Computed values

Q: What does SevenNet-0 (machine-learned potential) give for Mg3SnSi2O8 in C2/m, #12 (+1% biaxial strain in the (100) plane)?
A: The energy relative to the unstrained cell is 1.314 meV/atom and the mean in-plane stress, positive in tension is 1.679 GPa.

Q: What does r2SCAN give for BaCrO4 in I41/a, #88 (-1.5% uniaxial strain along [100])?
A: The energy relative to the unstrained cell is 0.408 meV/atom and the uniaxial stress, positive in tension is -0.458 GPa.

Q: What does r2SCAN give for BaAg2SiO3Se in Cmm2, #35 (+1% biaxial strain in the (100) plane)?
A: The energy relative to the unstrained cell is 0.955 meV/atom and the mean in-plane stress, positive in tension is 0.844 GPa.

Task: estimate the PET-OMat-S (machine-learned potential) result for Cr3Au5 in Cmmm, #65 (-3% biaxial strain in the (001) plane) (remark: not the ground state).
Answer: energy relative to the unstrained cell 15.71 meV/atom and mean in-plane stress, positive in tension -5.118 GPa

Task: estimate the r²SCAN-L result for PtAlIn in P4/nmm, #129 (+2.25% uniaxial strain along [100]) (remark: doubtful).
Answer: energy relative to the unstrained cell 3.594 meV/atom

Q: What does r2SCAN give for ordered Zn0.2Cd0.2Hg0.6S0.4Te0.6 in Pm, #6 (-0.5% biaxial strain in the (001) plane)?
A: The energy relative to the unstrained cell is 0.421 meV/atom and the mean in-plane stress, positive in tension is -0.406 GPa.

Task: estimate the PET-OMat-S (machine-learned potential) result for GeS2 in I-42d, #122 (+1.5% uniaxial strain along [001]).
Answer: energy relative to the unstrained cell 0.347 meV/atom and uniaxial stress, positive in tension 0.235 GPa

Task: estimate the PBEsol result for C15 NbCo2 in Fd-3m, #227 (-1.5% uniaxial strain along [001]).
Answer: energy relative to the unstrained cell 2.515 meV/atom and uniaxial stress, positive in tension -4.370 GPa

Task: estimate the EAM (force field) result for TiTaCu5Pt in Pmm2, #25 (-3.6% biaxial strain in the (001) plane, other dimensions held).
Answer: energy relative to the unstrained cell 32.39 meV/atom and mean in-plane stress, positive in tension -11.91 GPa

Q: What does r2SCAN give for LaSc3As4Se4 in Pm, #6 (+2.25% biaxial strain in the (010) plane)?
A: The energy relative to the unstrained cell is 7.952 meV/atom and the mean in-plane stress, positive in tension is 2.549 GPa.

Q: What does GFN1-xTB (tight binding) give for InGa3BP5 in R3m, #160 (-2.25% biaxial strain in the (11-20) plane, other dimensions held)?
A: The energy relative to the unstrained cell is 13.80 meV/atom and the mean in-plane stress, positive in tension is -4.957 GPa.

Q: What does r2SCAN give for Sc5SiSeS3 in Cm (-2.4% biaxial strain in the (010) plane) (remark: doubtful)?
A: The energy relative to the unstrained cell is 17.08 meV/atom.

Q: What does MACE-MPA-0 (machine-learned potential) give for CdPb4Se5 in I4/mmm, #139 (-1% biaxial strain in the (110) plane)?
A: The energy relative to the unstrained cell is 1.998 meV/atom and the mean in-plane stress, positive in tension is -1.130 GPa.

Q: What does r2SCAN give for Cd6S2Se3Te in Cm, #8 (-1.6% biaxial strain in the (001) plane)?
A: The energy relative to the unstrained cell is 2.778 meV/atom and the mean in-plane stress, positive in tension is -0.983 GPa.

Q: What does MACE-MPA-0 (machine-learned potential) give for V4Cr in R-3m, #166 (-2% uniaxial strain along [0001])?
A: The energy relative to the unstrained cell is 1.939 meV/atom and the uniaxial stress, positive in tension is -2.433 GPa.

Task: estimate the PBEsol result for MnB4 in Pnnm (+3% biaxial strain in the (100) plane) (remark: doubtful).
Answer: energy relative to the unstrained cell 27.33 meV/atom